Calculated properties

Compound, Space group, Method, Result
beta-zirconium diantimonide, -, r2SCAN meta-GGA, density 7.63 g/cc; energy relative to the most stable decomposition products 7 meV per atom; E_coh per atom 4.22 eV atom⁻¹; DOS at EF 0.18 per eV per atom
bismuth dioxide, "P2/c, no. 13", r2SCAN meta-GGA, density 9.17 g/cc; energy relative to the most stable decomposition products 31 meV per atom; E_coh per atom 3.72 eV atom⁻¹